{"compound": "cubic zinc telluride", "system": "-2% biaxial strain parallel to (110)", "method": "DFT (PBE)", "theoretical electronic band gap [eV]": 1.09, "measured": "unstrained ZnTe (sphalerite, F-43m): band gap 2.25 eV (at Γ)"}
{"compound": "2H-Si₀.₅Ge₀.₅", "method": "HSE06 hybrid DFT", "theoretical electronic band gap [eV]": 1.00, "measured": "Si0.5Ge0.5 (alloy, amorphous): optical gap 1.43 eV (film, hydrogenated a-Si,Ge:H, about 50 at.% Ge, magnetron sputtered, Tauc plot)"}